Calculated properties

gaseous Zr(O)H2, name: dihydridooxozirconium
functional: binary-encounter-Bethe (BEB) theory on G0W0 levels//ωB97X-D3(BJ)
remark: not checked against measurements
electron-impact TICS at 100 eV: 7.52 Å²
electron-impact TICS at 200 eV: 5.98 Å²
electron-impact TICS at 500 eV: 3.54 Å²
electron-impact TICS at 1000 eV: 2.15 Å²

gaseous CoO(OH), name: hydroxooxocobalt
functional: binary-encounter-Bethe (BEB) theory on G0W0 levels//ωB97X-D3(BJ)
remark: not checked against measurements
electron-impact TICS at 100 eV: 7.24 Å²
electron-impact TICS at 200 eV: 6.55 Å²
electron-impact TICS at 500 eV: 4.38 Å²
electron-impact TICS at 1000 eV: 2.81 Å²

gaseous CFCl2I, name: dichlorofluoroiodomethane
functional: binary-encounter-Bethe (BEB) theory on G0W0 levels//ωB97X-D3(BJ)
remark: not checked against measurements
electron-impact TICS at 100 eV: 13.7 Å²
electron-impact TICS at 200 eV: 10.8 Å²
electron-impact TICS at 500 eV: 6.27 Å²
electron-impact TICS at 1000 eV: 3.79 Å²

gaseous Al(OMe)3, name: trimethoxoaluminium
functional: binary-encounter-Bethe (BEB) theory on G0W0 levels//ωB97X-D3(BJ)
remark: not checked against measurements
electron-impact TICS at 100 eV: 16.7 Å²
electron-impact TICS at 200 eV: 13.7 Å²
electron-impact TICS at 500 eV: 8.21 Å²
electron-impact TICS at 1000 eV: 5.02 Å²

gaseous SbOBr2, name: dibromooxoantimony
functional: binary-encounter-Bethe (BEB) theory on G0W0 levels//ωB97X-D3(BJ)
remark: not checked against measurements
electron-impact TICS at 100 eV: 13.2 Å²
electron-impact TICS at 200 eV: 10.0 Å²
electron-impact TICS at 500 eV: 5.70 Å²
electron-impact TICS at 1000 eV: 3.40 Å²

gaseous SO2I2, name: diiododioxosulfur
functional: binary-encounter-Bethe (BEB) theory on G0W0 levels//ωB97X-D3(BJ)
remark: not checked against measurements
electron-impact TICS at 100 eV: 15.0 Å²
electron-impact TICS at 200 eV: 11.6 Å²
electron-impact TICS at 500 eV: 6.72 Å²
electron-impact TICS at 1000 eV: 4.05 Å²

gaseous BH2(tBu), name: (tert-butyl)borane
functional: binary-encounter-Bethe (BEB) theory on G0W0 levels//ωB97X-D3(BJ)
remark: not checked against measurements
electron-impact TICS at 100 eV: 14.0 Å²
electron-impact TICS at 200 eV: 10.9 Å²
electron-impact TICS at 500 eV: 6.32 Å²
electron-impact TICS at 1000 eV: 3.81 Å²

gaseous RhHCl2, name: dichlorohydridorhodium
functional: binary-encounter-Bethe (BEB) theory on G0W0 levels//ωB97X-D3(BJ)
remark: not checked against measurements; a ground state's spin is unsure
electron-impact TICS at 100 eV: 12.4 Å²
electron-impact TICS at 200 eV: 9.90 Å²
electron-impact TICS at 500 eV: 5.84 Å²
electron-impact TICS at 1000 eV: 3.55 Å²